Simulation summary

Si substituting for Al at the Σ5 (310)[001] symmetric tilt grain boundary in CsCl-type RhAl (most stable site, one solute atom per 0.84 nm²) was studied in r²SCAN, where its smallest Si-Rh spacing around the Si solute equals 2.42 angstrom, its smallest Si-Al spacing around the Si solute equals 2.59 angstrom and its V_Voronoi of the Si solute equals 13.5 Å^3.
A Mo atom occupying an Al lattice site in rhombohedral aluminium fluoride was studied in HSE06 (remark: the carriers may be the host's own; a charge may not be stable), where its q_max (stable charge states) equals 3 e.